According to r2SCAN+rVV10, a free-standing (011) film of 3 cation layers cut from antipolar orthorhombic (Pbca) Hf0.5Zr0.5O2 (indexed on a 10.0 × 5.2 × 5.1 Å cell, Hf and Zr in alternate planes, bare) (remark: not checked against measurements; the film left that phase as it relaxed, and what it became depends on the search) has a layer-averaged cation Bader charge (cation layer 1 from the surface, mean of top and bottom) of 2.62 e and a layer-averaged cation Bader charge (cation layer 2 from the surface, mean of top and bottom) of 2.58 e.